Computed values

| Compound | Symmetry | Case | Method | Remark | Dislocation binding energy for a Fermi level 0.09 eV above the valence band maximum, positive if attractive [eV] | Dislocation binding energy for a Fermi level 0.97 eV above the valence band maximum, positive if attractive [eV] |
|---|---|---|---|---|---|---|
| Si | #227 | Mg interstitial at the 90° Shockley partial dislocation, Burgers vector 1/6⟨112⟩, line along ⟨110⟩, glide plane (111), core structure: glide set, with the double-period reconstruction, one defect per 15.4 Å of line | HSE06 on r2SCAN geometries | the same calculation in r2SCAN missed its lab check | 0.71 | 1.22 |